zinc-blende Si0.5Ge0.5 (space group F-43m), point defect Re_Si, ordered phase of the alloy, minimum-energy defect configuration at each q by hybrid DFT (HSE06) (remark: not checked against measurements) → ΔE_f (q = +1, E_F = E_VBM) at a hydrostatic volume change ΔV/V_0 = -1.5% 39 meV, ΔE_f (q = +1, E_F = E_VBM) at a hydrostatic volume change ΔV/V_0 = +1.5% -37 meV, change in defect formation energy at -2% biaxial strain in the (001) plane, most favorable orientation, charge state +1, Fermi level at the VBM 145 meV, change in defect formation energy at +2% biaxial strain in the (001) plane, most favorable orientation, charge state +1, Fermi level at the VBM 93 meV, E_form(ε = -1%) − E_form(ε = 0), uniaxial σ ∥ [110], q = +1, E_F = E_V, lowest-energy orientation 84 meV, E_form(ε = +1%) − E_form(ε = 0), uniaxial σ ∥ [110], q = +1, E_F = E_V, lowest-energy orientation 23 meV
α-cristobalite SiO2(101) with 4.9 single silanols per nm², reaction O-SnMe(NMe2)2* + NH3 → O-SnMe(NH2)(NMe2)* + HNMe2 (co-reactant's ligand exchange; following O-H* + SnMe(NMe2)3 → O-SnMe(NMe2)2* + HNMe2; the grafted Sn is bonded to one O of the surface), 1.63 nm² cell by RPBE//r²SCAN+rVV10 (remark: r2SCAN+rVV10 missed its lab check on barriers; a barrierless path may exist) → activation energy E_a measured from the adsorbed state 0.89 eV, transition state energy E_TS referenced to the non-interacting reactants 0.54 eV, reverse activation barrier E_a,r with respect to the adsorbed products 0.65 eV, overall barrier for reaction and desorption, taken as the largest uphill energy difference from any earlier to any later state 0.89 eV